Calculated properties

ZrO2:(Mg,Ta) in the polar Pca2₁ phase, on 6.25% and 12.5% of cation sites respectively (stress-free, one quasi-random Zr26Ta4Mg2O64 cell) was studied in r2SCAN+rVV10, where its effective coordination number of tantalum equals 6.5, its mean interatomic distance from Ta to its bonded neighbors equals 2.040 Å, its effective coordination number of zirconium equals 6.6, its mean interatomic distance from Zr to its bonded neighbors equals 2.139 Å, its effective coordination number of magnesium equals 6.2 and its mean interatomic distance from Mg to its bonded neighbors equals 2.151 Å.